Q: What does HSE06 give for Li2CaSn [P6_3mc, No. 186]?
A: The theoretical smallest direct gap is 1.41 eV, the crystallographic density Dx is 2.91 g/cm3 and the E_compound − E_competing phases is 39 meV/atom.